Task: estimate the DFT (r2SCAN) result for Pd4Ag2ZnCd (space group P4/mmm).
Answer: compression modulus 137 GPa

Q: What does DFT (PBEsol) give for monoclinic Mn4TaTi3 (space group C2/m)?
A: The compression modulus is 214 GPa.

Task: estimate the DFT (PBEsol) result for tetragonal RhIrFe6Ti8 (space group I4/mmm).
Answer: compression modulus 210 GPa

Q: What does MACE-MPA-0 (machine-learned potential) give for tetragonal Cu4TaHf3 (space group P4/mmm)?
A: The compression modulus is 128 GPa.

Q: What does DFT (r2SCAN) give for orthorhombic YSi3 (space group Cmcm) (under an applied pressure of 2 GPa)?
A: The compression modulus is 99 GPa.

Q: What does MACE-MPA-0 (machine-learned potential) give for orthorhombic RuW4MoTa6 (space group Imm2)?
A: The compression modulus is 304 GPa.

Q: What does PET-OMat-S (machine-learned potential) give for Ta2Nb2Ni5 (space group Immm)?
A: The compression modulus is 193 GPa.

Task: estimate the hybrid DFT (HSE06) result for cubic CrRbCs2F6 (space group Fm-3m).
Answer: compression modulus 34 GPa